Calculated properties

B3LYP-D4/C-PCM gives the transition state in the aqueous oxidation of the Ge-H bond of Ge(GeH3)(SiH3)2-H (a cluster model of SiGe) by peracetic acid (3 further explicit waters, etchant at 1 mol/L, one-step oxidation; at this point: Ge-O forms, H-O forms, Ge-H breaks and O-O breaks) a germanium–hydrogen separation along the bond to the leaving group of 1.638 Å, an abs(ν_imag) of 787 cm^-1, a Ge-O distance (forming bond) of 2.997 Å and a bond angle between the attacking and departing groups of 10 °.
ωB97X-D3(BJ) gives Ir(acac)(CO)2 + GeH4 → IrH(GeH3)(acac)(CO)2 (oxidative addition, gas phase) (acac: acetylacetonate) a d(Ge–H) of the broken bond in the product of 2.79 Å, a Ge–H Mayer bond order in the product (broken bond) of 0.05, a product Ir-Ge bond length (bond formed by the reaction) of 2.46 Å, a Mayer bond order of the new Ir-Ge bond in the product of 0.79, a product Ir-H bond length (bond formed by the reaction) of 1.58 Å and a Mayer bond order of the new Ir-H bond in the product of 0.86.
ωB97X-D3(BJ) predicts that the gas-phase protonolysis TS for GeH2(OCH3)2 + CH3OH → GeH(OCH3)3 + H2 (S = 0 pathway) has a bond-breaking Ge···H distance of 1.93 Å, a bond order (Mayer) of the Ge–H bond undergoing cleavage of 0.46, a bond-breaking H···O distance of 1.15 Å, a bond order (Mayer) of the H–O bond undergoing cleavage of 0.50, a Ge-O distance (forming bond) of 1.97 Å and a Mayer bond order of the forming Ge-O bond of 0.56.
B3LYP-D4/C-PCM gives the transition state in the aqueous oxidation of the Ge-H bond of GeH(SiH3)2-H (a cluster model of SiGe) by H2O2 with F⁻ (3 further explicit waters, etchant at 1 mol/L, its parts already together, one-step oxidation; at this point: Ge-O forms, H-O forms, Ge-H breaks, O-O breaks and H transfer) a germanium–hydrogen separation along the bond to the leaving group of 1.671 Å, an abs(ν_imag) of 844 cm^-1, a Ge-O distance (forming bond) of 2.930 Å and a bond angle between the attacking and departing groups of 9 °.